Simulation summary

bare cubic TaN(100), distorted, surface Ta atom (bonded to 5 N, and to F of the adsorbate; 0.6 Å below the adsorbate-free surface's top heavy atom; one of 4 alike) beside intact adsorbed MoF6, coverage 0.65 per nm²
functional: RPBE ΔSCF on r²SCAN+rVV10 geometries
remark: its lab check passed, but had no case like this; the thin slab distorts; the surface is metastable, as it has a lower form; the slab is probably too thin, so it may be 0.4 eV off; its calibration, in a metal, may not carry over; at best metastable, as a reacted form is lower
core-level Ta 4f7/2 binding energy (from the Fermi level, calibrated to one measured line): 23.97 eV